Calculated properties

Task: estimate the r²SCAN result for Hf3CoO [Cmcm].
Answer: mean density of states in a window of roughly ±0.2 eV centred on E_F 0.455 states/eV per atom

Q: What does rSCAN give for rock-salt TaC [Fm-3m] (+1.6% biaxial strain in the (001) plane)?
A: The mean density of states in a window of roughly ±0.2 eV centred on E_F is 0.304 states/eV per atom, the average Fermi velocity is 9.926 10⁵ m/s and the average of the two in-plane principal stresses (tension taken as positive) is 12.82 GPa.

Q: What does vdW-DF-C09 give for Ti4PAsSb2 [P2/m]?
A: The mean density of states in a window of roughly ±0.2 eV centred on E_F is 0.654 states/eV per atom.

Task: estimate the rVV10 result for TaNbTe [P4mm].
Answer: mean density of states in a window of roughly ±0.2 eV centred on E_F 0.789 states/eV per atom, Hill-averaged shear modulus G_H 25.89 GPa, Young's modulus (Voigt–Reuss–Hill average) 68.87 GPa, elastic stiffness coefficient c11 167.3 GPa, elastic stiffness coefficient c12 72.44 GPa and elastic stiffness coefficient c13 38.24 GPa

Task: estimate the SOGGA result for V3PtB4 [Pmmm] (-3% (001) biaxial strain).
Answer: mean density of states in a window of roughly ±0.2 eV centred on E_F 0.777 states/eV per atom

Q: What does rVV10 give for Fe6Co2PdNi [P4mm]?
A: The mean density of states in a window of roughly ±0.2 eV centred on E_F is 0.906 states/eV per atom, the near-E_F spin polarization is -45.03 % and the maximum spin magnetic moment on a single atom is 2.835 μB.

Q: What does r²SCAN give for NiAuSn4 [P4/mmm]?
A: The mean density of states in a window of roughly ±0.2 eV centred on E_F is 0.398 states/eV per atom.

Task: estimate the AM05 result for NaLaTa2O6 [Fm-3m].
Answer: mean density of states in a window of roughly ±0.2 eV centred on E_F 0.290 states/eV per atom

Task: estimate the mBEEF result for Pd8Al [I4/mmm] (at 3 GPa).
Answer: mean density of states in a window of roughly ±0.2 eV centred on E_F 0.992 states/eV per atom

Task: estimate the GGA-PBEsol result for Mn2Pd3Ni [C2/m] (-0.8% [010] uniaxial strain).
Answer: mean density of states in a window of roughly ±0.2 eV centred on E_F 0.727 states/eV per atom, near-E_F spin polarization -14.06 %, maximum spin magnetic moment on a single atom 3.719 μB, strain energy 0.354 meV/atom and stress along the uniaxial loading direction (positive for tension) -0.947 GPa

Q: What does r2SCAN+rVV10 give for Ti2PtAl3 [Cmmm] (shear strain of +4.5% between the [100] and [010] directions)?
A: The mean density of states in a window of roughly ±0.2 eV centred on E_F is 0.615 states/eV per atom.

Q: What does GGA-PBEsol give for CuTiNS [R-3m]?
A: The mean density of states in a window of roughly ±0.2 eV centred on E_F is 0.183 states/eV per atom.